Calculations on an O atom (bonded to 3 In; 3.43 Å from the defect) at an O vacancy holding two H (charge +2; as one H on metal and a hydroxyl; the missing O was bonded to 1 In, 1 Ga and 1 Zn; nearest metals Zn at 1.9 Å, Ga at 2.0 Å, In at 2.5 Å, Ga at 2.7 Å and Ga at 3.1 Å) in amorphous InGaZnO4 with LAK on r²SCAN geometries (remark: such values missed their lab check; a learned potential made the glass) yield a quadrupole coupling C_Q of ¹⁷O of 4.39 MHz.